At the r²SCAN+U+rVV10 level, monoclinic CuH12I4N4 (C2/m) shows a number of 3d electrons per copper atom in filled states of 9.3, a Cu 3d-band center vs. VBM (occupied states) of -3.71 eV, a number of 2p electrons per nitrogen atom in filled states of 4.3, a N 2p-band center vs. VBM (occupied states) of -6.15 eV, a number of 1s electrons per hydrogen atom in filled states of 0.5 and a H 1s-band center vs. VBM (occupied states) of -7.28 eV.
At the DFT-r2SCAN level, Fe3Co5 (R-3m) shows a number of 3d electrons per iron atom in filled states of 6.7, an occupied Fe 3d band center relative to the Fermi level of -3.41 eV, a number of 3d electrons per cobalt atom in filled states of 7.7 and an occupied Co 3d band center relative to the Fermi level of -3.11 eV.
According to DFT-r2SCAN, Ni4Au2Si7 (C2/m) has a number of 3d electrons per nickel atom in filled states of 8.9, an occupied Ni 3d band center relative to the Fermi level of -3.37 eV, a number of 5d electrons per gold atom in filled states of 9.6, an occupied Au 5d band center relative to the Fermi level of -5.41 eV, a number of 3p electrons per silicon atom in filled states of 2.9 and an occupied Si 3p band center relative to the Fermi level of -4.85 eV.
At the DFT-r2SCAN level, orthorhombic Hf3In3Nb2 (Immm) shows a number of 5p electrons per indium atom in filled states of 2.3 and an occupied In 5p band center relative to the Fermi level of -2.85 eV.
According to DFT-r2SCAN, monoclinic S2Sc6Se3Te (C2/m) has a number of 3d electrons per scandium atom in filled states of 2.0, an occupied Sc 3d band center relative to the Fermi level of -3.21 eV, a number of 5s electrons per tellurium atom in filled states of 1.7, an occupied Te 5s band center relative to the Fermi level of -13.02 eV, a number of 5p electrons per tellurium atom in filled states of 4.7 and an occupied Te 5p band center relative to the Fermi level of -4.55 eV.
According to DFT-r2SCAN, Ta5Ge3 (I4/mcm) has a number of 5d electrons per tantalum atom in filled states of 4.1, an occupied Ta 5d band center relative to the Fermi level of -2.92 eV, a number of 4s electrons per germanium atom in filled states of 1.2, an occupied Ge 4s band center relative to the Fermi level of -10.37 eV, a number of 4p electrons per germanium atom in filled states of 3.0 and an occupied Ge 4p band center relative to the Fermi level of -4.54 eV.
At the r²SCAN+rVV10 level, monoclinic Ho2LaRb3Se6 (C2/m) shows a number of 4p electrons per rubidium atom in filled states of 6.0, a Rb 4p-band center vs. VBM (occupied states) of -10.38 eV, a number of 5d electrons per lanthanum atom in filled states of 1.8, a number of 4f electrons per lanthanum atom in filled states of 0.2, a La 4f-band center vs. VBM (occupied states) of -0.82 eV and a number of 5d electrons per holmium atom in filled states of 1.8.
At the DFT-r2SCAN level, orthorhombic PtU (Cmcm) shows a number of 6d electrons per uranium atom in filled states of 2.6, an occupied U 6d band center relative to the Fermi level of -2.96 eV, a number of 5f electrons per uranium atom in filled states of 2.9, an occupied U 5f band center relative to the Fermi level of -0.68 eV, a number of 5d electrons per platinum atom in filled states of 8.7 and an occupied Pt 5d band center relative to the Fermi level of -4.00 eV.
At the r²SCAN+U+rVV10 level, monoclinic Cl6CrCsRb2 (P21/c) shows a number of 5p electrons per cesium atom in filled states of 6.0, a Cs 5p-band center vs. VBM (occupied states) of -6.36 eV, a number of 4p electrons per rubidium atom in filled states of 6.0, a Rb 4p-band center vs. VBM (occupied states) of -8.67 eV, a number of 3d electrons per chromium atom in filled states of 4.4 and a Cr 3d-band center vs. VBM (occupied states) of -1.71 eV.
At the DFT-r2SCAN level, Mg2Pt3Sb (R-3m) shows a number of 5d electrons per platinum atom in filled states of 9.1, an occupied Pt 5d band center relative to the Fermi level of -3.70 eV, a number of 5s electrons per antimony atom in filled states of 1.6, an occupied Sb 5s band center relative to the Fermi level of -10.99 eV, a number of 5p electrons per antimony atom in filled states of 3.6 and an occupied Sb 5p band center relative to the Fermi level of -5.22 eV.
According to r²SCAN+U, rhombohedral bismuth chromite (R-3c) has a number of 2p electrons per oxygen atom in filled states of 5.0 and an O 2p-band center vs. VBM (occupied states) of -3.54 eV.
At the r²SCAN+rVV10 level, CsNa2Au3Sb2 (R-3m) shows a number of 5p electrons per antimony atom in filled states of 4.1 and a Sb 5p-band center vs. VBM (occupied states) of -2.28 eV.